First-principles data

palladium(II,IV) fluoride (space group P321, #150), (10-10) facet, 10.9 Å thick film by r2SCAN+SOC -> vacuum work function 8.1 eV